Calculated properties

Crystal	Symmetry	System	Functional	Theoretical energy band gap [eV]	experimental value
MgTe	P42/mnm	-	SOGGA	2.34	MgTe (phase not stated): band gap = 3.49 eV
YInSeS2	Cm	-	B1WC	1.25	-
Y3Ru2Ge4	C2/m	(010) surface, 4.3 Å film	N12	0.00	-
(100) SrCo2Ga5 surface	Immm	7.9 Å thin film	r²SCAN+rVV10	0.00	-